[harmonic phonons in HSE06 (as a correction to r²SCAN's)] Cu2S (P43212), element: Cu: root-mean-square displacement of Cu along one axis at 0 K by HSE06 = 0.0556 Å, root-mean-square displacement of Cu along one axis at 298 K by HSE06 = 0.139 Å
[r²SCAN+U] Cu2ZnTi2Ta2O12 (No. 1): density = 6.65 g/cm³, energy above competing phases = 78 meV/atom